DFT results

Calculations on monoclinic ordered Sn2Te2.5S0.5 [C2/m, no. 12] with rVV10 (remark: doubtful: the cell and its end members may not have kept one structure) yield an energy of mixing from Sn2Te3 and Sn2S3 in the P-3m1 structure of 18.01 meV/atom.